DFT results

1. Ru-Pt-Pd compound RuPt₆Pd (P4/mmm, #123), neutral vacancy on the platinum sublattice (next to 2 Pd, 8 Pt and 2 Ru), 32 atoms/cell: r2SCAN+SOC density of states within about 0.4 eV of the Fermi energy 1.249 states/eV per atom
2. GeS (P63mc): rev-vdW-DF2 density of states within about 0.2 eV of the Fermi energy 0.072 states/eV per atom
3. SnMoSe3Te (P3m1), Sb substituting for Te, 1 in 4: HSE06 density of states within about 0.4 eV of the Fermi energy 0.188 states/eV per atom
4. VIrCuGa (F-43m): PBEsol density of states within about 0.2 eV of the Fermi energy 0.421 states/eV per atom, average vF 1.659 10⁵ m/s
5. Ga₄TeSeS₂ (Cm, #8): rev-vdW-DF2 electron effective mass 0.16 m₀
6. SnGeSi₆ (Pmm2, #25), phosphorus substituting for germanium, on 1 of 4 sublattice sites: PBEsol (remark: doubtful) ΔE_sub 0.13 eV
7. MnZnCr3AlSe8 (R3m): MS-PBEl (remark: doubtful: it includes the strain energy of another functional's geometry) ΔHf -0.73 eV/atom
8. Co-Pt compound CoPt₃ (Pm3̄m, #221), iron substituting for cobalt, on 1 of 8 sublattice sites: HSE06 (remark: doubtful: the cells may be in different spin or electronic states, so their differences needn't come from the stated change) net magnetic moment of the simulation cell (spin only) 26.53 Bohr magnetons
9. Na₂PtTe₂ (sodium platinum telluride) (Cmc2₁, #36), neutral vacancy on the sodium sublattice (8-fold site), vs. pure elements, 30 atoms/cell: HSE06 (remark: doubtful: it includes the strain energy of another functional's geometry) formation energy 2.27 eV
10. In₄N₃As (P3m1, #156), neutral vacancy on the nitrogen sublattice (site 2 of 3), vs. pure elements, 32 atoms/cell: PBEsol formation energy 1.25 eV
11. Cs₄H₃Br (Pmmm, #47), neutral vacancy on the bromine sublattice, vs. pure elements, 32 atoms/cell: r²SCAN formation energy 4.36 eV
12. Ni2InBi (P-6m2): LDA density of states within about 0.4 eV of the Fermi energy 0.651 states/eV per atom
13. Co-Ga-Al compound Co₅Ga₄Al (P4/mmm, #123), (101) slab, 8.3 Å thin film: PBEsol surface energy γ 2.61 J m⁻²
14. SrMgPdSi₂ (strontium magnesium palladium silicide) (I4̄m2, #119): LDA density of states within about 0.2 eV of the Fermi energy 0.317 states/eV per atom
15. Co₃Ga₃Ge (cobalt gallium germanide) (R3̄m, #166), neutral germanium on the cobalt site, 28 atoms/cell: r²SCAN average outward movement of the atoms coordinating the defect site 0.112 Å, maximum displacement of a host atom from its unrelaxed position 0.208 Å
16. SrAu2Ge2 (P4/nmm), (110) surface, 8.9 Å film: OFR2 density of states within about 0.2 eV of the Fermi energy 0.464 states/eV per atom
17. tungsten dinitride (WN₂) (P6₄22, #181), (101̄1) slab, 15.8 Å thin film: PBEsol surface energy γ 1.66 J m⁻²
18. Bi₂SSe₂(010) surface (Pnma, #62), 4.1 Å thin film: r²SCAN valence band maximum below the vacuum level 6.00 eV
19. Ta₃TiV₄Si₄ (tantalum titanium vanadium silicide) (I4mm, #107): PET-MAD-S 1.6 (machine-learned potential) aggregate shear-wave velocity VS 2.614 km s⁻¹, ΘD (elastic) 359.3 K
20. TaNb2Mo3 (P4/mmm), (110) surface, 9.0 Å film: HSE06 (remark: doubtful: it includes the strain energy of another functional's geometry) surface energy γ 2.90 J m⁻²
21. Mo2SeTe3, neutral Te vacancy (site 1 of 3) in a sheet, 36-atom cell: LDA density of states within about 0.4 eV of the Fermi energy 0.352 states/eV per atom
22. CoCuPt2NiAl5 (Amm2): r²SCAN calculated band gap 0.00 eV
23. Mg-Sc-Ir compound MgSc₂Ir, film, in (110) orientation,, ~9 Å thick, indexed on the ordered crystal's axes: mBEEF density of states within about 0.2 eV of the Fermi energy 0.747 states/eV per atom
24. MgZr₃Pt₂PdIn₂(010) surface (Amm2, #38), 19.6 Å thin film: PBEsol density of states within about 0.2 eV of the Fermi energy 0.721 states/eV per atom